At the r2SCAN+rVV10 level, monoclinic Mg(ClO₄)₂ [#14] shows a heat of formation of -0.59 eV/atom. Experiment gives it a formation enthalpy of -588.3 kJ/mol (298 K). According to r2SCAN, trigonal U₅ON₃ [#156] has a relative mass increase Δm/m_0 for the first Fe uptake step of 57.0 %. According to r2SCAN, hexagonal AlNb₃O₆ [#193] has a mass per unit volume of 6.11 g cm⁻³, an energy above the convex hull of competing phases of 36 meV/atom and an atomisation energy per atom of 6.71 eV/atom. According to r2SCAN+U fit to orders, Monte Carlo, MnPd2F6 [P-31m] (transition: Curie) has a Curie temperature from energy mapping of 382 K. According to r2SCAN, tetragonal Rb₃CuF₅ [#140] has a calculated band gap of 1.28 eV. According to r2SCAN+U, trigonal Li₃Fe₅VF₁₈ [#150] has a mass per unit volume of 3.73 g cm⁻³. At the PBE level, monoclinic CuB₆S₂ [#12] shows a calculated band gap of 0.65 eV. At the PBE level, orthorhombic Eu₂RhPd [#38] shows a net spin moment of 3.34 μ_B/atom.